{"formula": "bare In₀.₅Ga₀.₅As(110) surface", "case": "surface As atom (bonded to 2 Ga and In; 0.2 Å below the surface's top heavy atom; one of 3 alike)", "xc": "r2SCAN ΔSCF on r2SCAN+rVV10 geometries", "remark": "its lab check passed, but had no case like this; the alloy is an ordered stand-in; its calibration, in a metal, may not carry over", "As 3d5/2 XPS binding energy on the vacuum scale with single-line experimental calibration [eV]": 45.30}
{"formula": "cubic Rh", "sg": "#225", "case": "self-supporting film (orientation (111), thickness 3.08 nm), number of atomic layers: 14, T: 300 K, transport axis: [10-1]", "xc": "PBEsol on rescaled r2SCAN geometries", "remark": "not checked against measurements; functionals differ widely on its moments", "Sharvin conductance per unit width with EF shifted by -0.2 eV [G₀/nm]": 76.8, "Sharvin conductance per unit width with EF shifted by -0.1 eV [G₀/nm]": 74.6, "Sharvin conductance per unit width with EF shifted by +0.1 eV [G₀/nm]": 74.0, "Sharvin conductance per unit width with EF shifted by +0.2 eV [G₀/nm]": 74.7}
{"formula": "the reaction Al(C2H5)2F* → Al(C2H5)F* + C2H5* on Al/Ir-terminated IrAl(110)", "xc": "optB88-vdW//rev-vdW-DF2", "remark": "this method puts whole depositions too far uphill", "ΔEr (each adsorbed species calculated separately) [eV]": -0.29}
{"formula": "Si(100)-(2×1), with one Cl on each dimer atom", "case": "reaction B2H6 → B2H5* + H* (opening one of the surface's Si-Si bonds), 1.18 nm² cell, gas at 10 Pa", "xc": "transition-state theory on optB88-vdW//r2SCAN+rVV10", "remark": "r2SCAN+rVV10 missed its lab check on sticking probabilities; with estimated vibrations", "log10 k_fwd (k_fwd in s⁻¹, adsorbed reactant) at 250 °C": -12.1}
{"formula": "AlN (wurtzite, V_Al + O_N pair at the 180° DW, wall plane (11-20))", "case": "inversion domain boundary of armchair type, boundary area per complex 107 Å², charge state -2, constituents at (0.333, 0.667, 0) and (0.333, 0.667, -0.5) in the nonpolar reference structure, boundary forced to stay flat as it advances", "xc": "HSE06 on r2SCAN+rVV10 geometries", "remark": "not checked against measurements", "pristine-wall migration barrier for the same area of wall [eV]": 2.017}
{"formula": "the third transition state in the aqueous cleavage of the Si-O bond of SiF3-OSi(OH)3 (a cluster model of SiO2) by H3PO4", "case": "3 further explicit waters, etchant at 1 mol/L, associative path; at this point: H transfer", "xc": "B3LYP-D4/C-PCM", "Si-O bond distance (bond to the leaving group) [Å]": 1.876, "imag. freq. (abs. value) [cm⁻¹]": 164}
{"formula": "gas-phase reaction P(NHMe)3 → PH(NHMe)2 + HN=CH2", "xc": "ωB97M(2)//PBE0-D3(BJ)", "remark": "not checked against measurements", "molar enthalpy of reaction, Δ_rH_m, at 298 K [kJ mol⁻¹]": 129.9}
{"formula": "gas-phase PF₃⁺ formation via e⁻ + Ru(PF₃)₄ → Ru(PF₃)₃ + PF₃⁺ + 2e⁻", "xc": "ωB97M-V//ωB97X-D3(BJ)", "remark": "not checked against measurements; a ground state's spin is unsure", "thermodynamic threshold (T = 0 K) [eV]": 13.20}
{"formula": "Ru(0001)-(2×2) with 0.25 ML of O in hcp sites", "case": "N atom (bonded to 2 C and Mo; N-C 1.45 to 1.46 Å, N-Mo 2.00 Å) of intact adsorbed Mo(NMe2)4, adsorption density 0.99 nm⁻²", "xc": "r2SCAN on r2SCAN+rVV10 geometries", "remark": "partly dissociated, with a bond stretched by over 18%", "ground-state QTAIM charge of N [e]": -1.11, "atoms-in-molecules (AIM) charge on N with the core vacancy present and its charge counted [e]": -1.13, "number of electrons gained by the adsorbate on core-hole formation from Bader analysis, which overestimates the charge transfer": 0.88}
{"formula": "CoCl₂ (10-14)", "case": "reaction Co* + TMEDA(g) → Co(TMEDA)* (TMEDA = tetramethylethylenediamine) at a top Co atom (originally bonded to 5 Cl), 1.49 nm² supercell", "xc": "ωB97M-V//r2SCAN+rVV10", "remark": "not checked against measurements", "reaction energy of ligand uptake [eV]": -1.84}
{"formula": "Mo(110) slab with a p(2×1) array of O adatoms in threefold-coordinated hollows (½ monolayer)", "case": "Hf atom (in C11H13Hf; bonded to 11 C, and to 2 O of the surface) of reacted HfCp2Me2 (split into C11H13Hf (on O) and CH3 (on Mo)), adsorption density 0.89 nm⁻²", "xc": "PBEsol ΔSCF on r2SCAN+rVV10 geometries", "remark": "not checked against measurements; other products may be lower; less sure for a transition metal in a compound", "core-level Hf 4f7/2 binding-energy shift (relative to Hf bonded to 12 C in gaseous HfCp2Me2, after adding the adsorbate-free surface's work function) [eV]": 0.20}
{"formula": "β-Si₃N₄", "sg": "#176", "case": "Cd_Si, dopant-favourable growth limit, (Δμ_Cd, Δμ_Si) = (0, -1.6) eV with respect to the elements", "xc": "r2SCAN with HSE06 band edges", "remark": "not converged with the cell's size; an unsure finite-size correction; not checked against measurements", "defect formation energy at the valence band maximum (q = -4) [eV]": 21.98}
{"formula": "O substituting for one Al atom in the outermost atomic layer of Al-terminated NiAl(100)", "case": "O does not stay on-site when relaxed", "xc": "RPBE on rescaled rev-vdW-DF2 geometries", "remark": "the same calculation in rev-vdW-DF2 missed its lab check on pure metals; metastable, as the impurity lies over 1 eV lower away from the site", "E_segr from a like site at 5.7 Å depth to this site (negative if exothermic) [eV]": -2.61}
{"formula": "Si in place of one Mo atom 2.3 Å below the Mo/Si-terminated tetragonal MoSi2(110) surface", "case": "Si does not stay on-site when relaxed", "xc": "RPBE on rescaled rev-vdW-DF2 geometries", "remark": "the same calculation in rev-vdW-DF2 missed its lab check on pure metals; metastable, as a structure with a displaced host atom lies lower", "substitution energy of Si for Mo relative to bulk Si and bulk Mo [eV]": 3.57, "E_segr from a like site at 4.6 Å depth to this site (negative if exothermic) [eV]": -0.89}
{"formula": "Mo at the Σ9 (221)[1-10] symmetric tilt boundary in face-centred cubic Cu", "case": "solute coverage 1.3 atoms/nm²", "xc": "RPBE", "remark": "the same calculation in r2SCAN missed its lab check", "minimum segregation energy over all sites, relative to the most stable bulk Cu site (negative if bound) [eV]": -0.08}
{"formula": "monoclinic Ga₂O₃", "case": "Cu_Ga, charge -1, spin 1/2, on the Ga site with 6 O at a mean 2.00 Å, about C1 symmetry, nucleus: O with 3 Ga at 1.83 to 2.01 Å and 1 Cu at 2.25 Å, 2.25 Å from the atom with the most spin", "xc": "DD-PBE0 on HSE06 geometries", "¹⁷O hyperfine coupling (Axx + Ayy + Azz)/3 [MHz]": -5.14, "¹⁷O anisotropic HFCC A_aniso (A∥ = A_iso + 2A_aniso) [MHz]": -2.71, "¹⁷O CQ [MHz]": 3.67, "atomic spin population (Voronoi partitioning) [electrons]": 0.010}
{"formula": "the gas-phase reaction Zn(vinyl)2 → ZnH(vinyl) + C2H2", "xc": "r2SCAN-D4//PBE0-D3(BJ)", "remark": "not checked against measurements", "molar enthalpy of reaction, Δ_rH_m, at 298 K [kJ mol⁻¹]": 172.3}
{"formula": "gas-phase reaction Zr(N(CH3)2)4 + cyclo[NHSiH2NHSiH2] → Zr(cyclo[NSiH2NHSiH2])(N(CH3)2)3 + HN(CH3)2", "case": "second reactant: a molecular model of a silazane ring of two Si; surface modeled: silicon nitride", "xc": "ωB97M-V//ωB97X-D3(BJ)", "remark": "not checked against measurements; a structure keeps a stray imaginary mode", "H(products) − H(reactants) at 298 K [kJ mol⁻¹]": -31.6, "ΔrG(100 °C, 1 bar) [kJ mol⁻¹]": -33.3, "ΔrG(200 °C, 1 bar) [kJ mol⁻¹]": -33.7, "ΔrG(300 °C, 1 bar) [kJ mol⁻¹]": -33.9, "ΔrG(400 °C, 1 bar) [kJ mol⁻¹]": -34.1}
{"formula": "am-InGaZnO₄", "case": "O atom (bonded to 1 In, 1 Ga and 2 Zn; 2.61 Å from the defect) at interstitial H (charge -1; as H on metal; nearest metals Ga at 1.6 Å, Zn at 1.8 Å, Zn at 2.9 Å, Ga at 3.1 Å and Zn at 3.5 Å)", "xc": "r2SCAN", "remark": "such values missed their lab check; a learned potential made the glass; usually not the lowest form at this charge; includes a lasting rearrangement of the glass", "oxygen-17 quadrupolar coupling C_Q [MHz]": -1.49, "η (EFG)": 0.76}
{"formula": "4H-SiC", "case": "Re_C, Wyckoff 2a site, 4-fold coordinated by Si, mean neighbour distance 1.89 Å", "xc": "r2SCAN with HSE06 band edges", "remark": "a further charge may be stable", "highest thermodynamically stable charge state [e]": 3, "lowest value of q among the stable charge states [e]": -1}
{"formula": "bare NiSi(010), in the setting Pnma, whose b is the shortest axis", "case": "C atom (bonded to H and C, and to Si of the surface; one of 2 alike) of intact adsorbed C2H2, coverage 0.89 per nm²", "xc": "PBEsol ΔSCF on r2SCAN+rVV10 geometries", "remark": "its lab check passed, but had no case like this; the thin slab distorts; the surface is metastable, as it has a lower form", "Fermi-referenced C 1s XPS binding energy calibrated to a single measured peak [eV]": 283.35}
{"formula": "amorphous Al₂O₃ with 7.2 OH/nm²", "case": "reaction [C6H6N]* + Mo(MeCp)(CO)2(NO) → [C6H6N]Mo(MeCp)(CO)(NO)* + CO (Mo(MeCp)(CO)2(NO) = dicarbonyl(methylcyclopentadienyl)(nitrosyl)molybdenum) at a full inhibitor layer of aniline (bound by aniline + OH* → C6H6N* + H2O; 4.5 per nm²), less one molecule per cell,, at a gas pressure of 10 Pa, in a 1.11 nm² simulation cell", "xc": "transition-state theory on optB88-vdW//r2SCAN+rVV10", "remark": "not checked against measurements; an unconfirmed saddle; one patch of a glass that a learned potential made; the slab has a lower form; with estimated vibrations", "Arrhenius activation energy of the surface reaction starting from the adsorbed state at 250 °C [eV]": 2.18, "log10 k_fwd (k_fwd in s⁻¹, adsorbed reactant) at 250 °C": -9.7, "log10 of the backward rate constant (s⁻¹) at 250 °C": 1.6, "log10 of the reaction probability at 250 °C": -20.7}
{"formula": "gaseous P(SiH3)3", "case": "name: tris(silyl)phosphine", "xc": "r2SCAN-D4//ωB97X-D3(BJ)", "remark": "not checked against measurements", "IE_v [eV]": 9.25, "adiabatic IE [eV]": 8.09}
{"formula": "tetragonal (P42/nmc) HfO2 with Al on 6.25% of the cation sites and compensating vacancies on 1.56% of the O sites", "case": "clamped to the polar phase's (111) plane at 0% biaxial strain, in its own lowest orientation, one quasi-random Hf30Al2O63 cell", "xc": "PBEsol", "remark": "not checked against measurements; the tetragonal cell is distorted, and is tetragonal only on average", "mean optical dielectric constant": 5.01}